Computed values

Task: estimate the r²SCAN+rVV10 result for the (310) surface of Sc5Te4 (space group I4/m).
Answer: surface energy 0.64 J/m2

Q: What does r²SCAN+rVV10 give for the (011) surface of orthorhombic Ni3B (nickel boride) (space group Pnma, no. 62) (without spin polarization)?
A: The surface energy is 2.84 J/m2.

Task: estimate the r2SCAN result for the (100) surface of orthorhombic In2Mo3O12 (indium molybdenum oxide) (space group Pbcn, no. 60).
Answer: surface energy 0.41 J/m2

Q: What does r2SCAN give for a (11-23)-oriented rhombohedral Ti-Nb-Mo compound Ti2NbMo2 surface (space group R-3m, no. 166)?
A: The surface energy is 2.62 J/m2.